Relaxed structures from a DFT study of these cases:
- the Σ3 (55-1)/(117)[1-10] asymmetric tilt grain boundary in fcc Cu; pulled along its normal at 0 K with the lateral lattice held, 53-site bicrystal 2.5 Å across at its narrowest with boundaries 13 Å apart
- a perfect crystal of fcc Cu; in its smallest cell

They can include metastable forms, forms that only their symmetry keeps from distorting, and reference structures, such as a clean host or a free molecule. Many lattices were held, and may come from another functional. Learned potentials proposed many of the starting structures, and made any amorphous part.

A periodic cell (1 Cu atom), relaxed in RPBE with the lattice held, which leaves a tensile stress of 8.5 GPa along z:
1
Lattice="2.6022 0 0 -1.3011 -1.6397 -1.6387 0 2.5507 -0.5462" pbc="T T T"
Cu 0 0 0

A periodic cell (1 Cu atom), relaxed in RPBE with the lattice held, which leaves a tensile stress of 11.5 GPa along z:
1
Lattice="2.6022 0 0 -1.3011 -1.6397 -1.6851 0 2.5507 -0.5617" pbc="T T T"
Cu 0 0 0

A periodic cell (1 Cu atom), relaxed in RPBE with the lattice held, which leaves a tensile stress of 13.9 GPa along z:
1
Lattice="2.6022 0 0 -1.3011 -1.6397 -1.7314 0 2.5507 -0.5771" pbc="T T T"
Cu 0 0 0

A periodic cell (1 Cu atom), relaxed in RPBE with the lattice held, which leaves a tensile stress of 15.9 GPa along z:
1
Lattice="2.6022 0 0 -1.3011 -1.6397 -1.7778 0 2.5507 -0.5926" pbc="T T T"
Cu 0 0 0

A periodic cell (1 Cu atom), relaxed in RPBE with the lattice held, which leaves a tensile stress of 17.5 GPa along z:
1
Lattice="2.6022 0 0 -1.3011 -1.6397 -1.8242 0 2.5507 -0.6081" pbc="T T T"
Cu 0 0 0

A periodic cell (1 Cu atom), relaxed in RPBE with the lattice held, which leaves a tensile stress of 18.6 GPa along z:
1
Lattice="2.6022 0 0 -1.3011 -1.6397 -1.8706 0 2.5507 -0.6235" pbc="T T T"
Cu 0 0 0

A periodic cell (1 Cu atom), relaxed in RPBE with the lattice held, which leaves a tensile stress of 19.3 GPa along z:
1
Lattice="2.6022 0 0 -1.3011 -1.6397 -1.917 0 2.5507 -0.639" pbc="T T T"
Cu 0 0 0

A periodic cell (1 Cu atom), relaxed in RPBE with the lattice held, which leaves a tensile stress of 19.7 GPa along z:
1
Lattice="2.6022 0 0 -1.3011 -1.6397 -1.9633 0 2.5507 -0.6544" pbc="T T T"
Cu 0 0 0

A periodic cell (1 Cu atom), relaxed in RPBE with the lattice held, which leaves a tensile stress of 19.9 GPa along z:
1
Lattice="2.6022 0 0 -1.3011 -1.6397 -2.0097 0 2.5507 -0.6699" pbc="T T T"
Cu 0 0 0

A periodic cell (1 Cu atom), relaxed in RPBE with the lattice held, which leaves a tensile stress of 19.8 GPa along z:
1
Lattice="2.6022 0 0 -1.3011 -1.6397 -2.1025 0 2.5507 -0.7008" pbc="T T T"
Cu 0 0 0

A periodic cell (1 Cu atom), relaxed in RPBE with the lattice held, which leaves a tensile stress of 19.6 GPa along z:
1
Lattice="2.6022 0 0 -1.3011 -1.6397 -2.1489 0 2.5507 -0.7163" pbc="T T T"
Cu 0 0 0

A periodic cell (1 Cu atom), relaxed in RPBE with the lattice held, which leaves a tensile stress of 19.2 GPa along z:
1
Lattice="2.6022 0 0 -1.3011 -1.6397 -2.1952 0 2.5507 -0.7317" pbc="T T T"
Cu 0 0 0

A periodic cell (1 Cu atom), relaxed in RPBE with the lattice held, which leaves a tensile stress of 19.8 GPa along z:
1
Lattice="2.6022 0 0 -1.3011 -1.6397 -2.0793 0 2.5507 -0.6931" pbc="T T T"
Cu 0 0 0

A periodic cell (1 Cu atom), relaxed in RPBE with the lattice held, which leaves a tensile stress of 19.9 GPa along z:
1
Lattice="2.6022 0 0 -1.3011 -1.6397 -2.0677 0 2.5507 -0.6892" pbc="T T T"
Cu 0 0 0
